Calculations on a surface N atom (bonded to 2 Al, and to Mo of the adsorbate; 0.1 Å above the adsorbate-free surface's top heavy atom) beside the adsorbed product of the step MoO2Cl2 → MoO2Cl* + Cl* on clean (101̄0)-oriented AlN surface (coverage 1.08 per nm²) with r²SCAN+rVV10 (remark: the product may have lower forms) yield a N–Al bond length of 1.89 Å and a r(N_surf–Mo_ads) of 1.83 Å.